{"formula": "Ru(EtCp)2 adsorbed on bare Ti(0001)", "case": "coverage 0.84 per nm², intact", "xc": "rev-vdW-DF2", "remark": "the program warned about an electronic state; partly dissociated, with a bond stretched by over 18%; at best metastable, as a reacted form is lower in r2SCAN+rVV10", "shortest bond from adsorbate Ru to surface Ti [Å]": 2.60}